First-principles data

Task: estimate the HSE06 result for BaPd2Ge [#194] (remark: doubtful: it includes the strain energy of another functional's geometry).
Answer: ΔHf -0.78 eV/atom